Within r2SCAN+rVV10, trigonal C4 Li1 Na1 Si2 [P3m1] is found to have a volume of 16 Å³/atom.
Within DFT-HSE06, monoclinic K1 N3 [C2/m] is found to have a computed least direct gap of 5.58 eV.
tetragonal K1 Nb2 O5 [I4$_1$/amd] was studied in DFT-r2SCAN, where its least plasma energy over polarisations equals 0.76 eV, its share of sunlight that a flat surface absorbs equals 58 %, its plasmonic quality −ε1/ε2 at 633 nm equals 0.00, its reflectance at 633 nm equals 27 %, its transmittance of daylight through a film 10 nm thick equals 97 % and its contrast of the reflectance between polarisations at 633 nm equals 71 points.
Within DFT-r2SCAN, tetragonal In1 Pd1 Sb1 [I4/mmm] is found to have a width of the hyperbolic range of photon energy of 0.00 eV and a least plasma energy over polarisations of 5.19 eV.
Within r2SCAN with spin-orbit coupling, tetragonal Cu1 Se1 Tl1 [P4/nmm] is found to have a spin splitting at the valence edge in r2SCAN of 0.000 meV, a Rashba coefficient of the valence edge in r2SCAN of 0.00 eV Å, a spin splitting at the conduction edge in r2SCAN of 0.000 meV, a Rashba coefficient of the conduction edge in r2SCAN of 0.00 eV Å and a valley splitting of the valence edge in r2SCAN of 0.000 meV.
tetragonal Cu3 S2 [P$\bar{4}$2$_1$m] was studied in DFT-r2SCAN, where its volume equals 15 Å³/atom.
orthorhombic Ba1 Br4 In1 K1 [I2$_1$2$_1$2$_1$] was studied in r2SCAN+rVV10, where its density equals 4.38 g/cm³, its energy above competing phases equals 24 meV/atom and its cohesive energy equals 3.52 eV/atom.
Within an optimally tuned hybrid with spin-orbit coupling, orthorhombic Hg1 S3 Zn2 [Cmc2$_1$] is found to have a computed band gap of 2.5 eV.